* Ti₂V₄O₉ [P3̄c1], temperature: 300, mass of: Ti, mass: 178.5: Boltzmann equation in the hybrid HSE06, with Ti's mass set to 178.5 mean frequency-normalised phonon broadening at 300 K from HSE06 Boltzmann transport with one element's atomic mass artificially changed 1.41 %, proportion of lattice thermal conductivity due to interband phonon tunnelling at 300 K (Boltzmann transport, HSE06, modified mass for one element) 4.00 %, 4ph share of the total scattering rate of heat-carrying phonons at 300 K (HSE06 phonon BTE, mass substitution on one element) 3.5 %, Λ50% of κL accumulation (300 K, BTE, HSE06, one element's mass changed) 116.3 nm
* Ni₂SiO₄ [Fd3̄m], temperature: 300, mass of: Si, mass: 72.6: Boltzmann equation in the hybrid HSE06, with Si's mass set to 72.6 mean frequency-normalised phonon broadening at 300 K from HSE06 Boltzmann transport with one element's atomic mass artificially changed 1.06 %, proportion of lattice thermal conductivity due to interband phonon tunnelling at 300 K (Boltzmann transport, HSE06, modified mass for one element) 2.28 %, 4ph share of the total scattering rate of heat-carrying phonons at 300 K (HSE06 phonon BTE, mass substitution on one element) 3.3 %, Λ50% of κL accumulation (300 K, BTE, HSE06, one element's mass changed) 92.1 nm
* Rb₃Au₃Sb₂ [R3̄m], temperature: 300, mass of: Rb, mass: 21.0: Boltzmann equation in the hybrid HSE06, with Rb's mass set to 21 mean frequency-normalised phonon broadening at 300 K from HSE06 Boltzmann transport with one element's atomic mass artificially changed 22.71 %
* Y₂AuTe [Cmcm], temperature: 300, mass of: Au, mass: 89.0: Boltzmann equation in the hybrid HSE06, with Au's mass set to 89 mean frequency-normalised phonon broadening at 300 K from HSE06 Boltzmann transport with one element's atomic mass artificially changed 1.10 %, proportion of lattice thermal conductivity due to interband phonon tunnelling at 300 K (Boltzmann transport, HSE06, modified mass for one element) 3.36 %, 4ph share of the total scattering rate of heat-carrying phonons at 300 K (HSE06 phonon BTE, mass substitution on one element) 10.9 %, Λ50% of κL accumulation (300 K, BTE, HSE06, one element's mass changed) 15.4 nm
* alpha-Zr(SO₄)₂, temperature: 300, mass of: Zr, mass: 300.0: Boltzmann equation in the hybrid HSE06, with Zr's mass set to 300 mean frequency-normalised phonon broadening at 300 K from HSE06 Boltzmann transport with one element's atomic mass artificially changed 8.38 %